Simulation summary

At the r2SCAN+U level, Na3CrO4 (sodium chromium oxide) (#121) shows a density of 2.64 g/cm³.
According to r²SCAN, Mg4V2O9 (magnesium vanadium oxide) (#2) (nonmagnetic calculation) has a density of 3.63 g/cm³ and a cohesive energy of 5.46 eV/atom.
At the r²SCAN level, Na6NbPS8 (F-43m) shows a density of 1.34 g/cm³, an energy above competing phases of 60 meV/atom and a cohesive energy of 3.62 eV/atom.
At the r2SCAN+D3 level, CuScS2 (copper scandium sulfide) (#156) shows a density of 4.03 g/cm³ and an energy above competing phases of -30 meV/atom.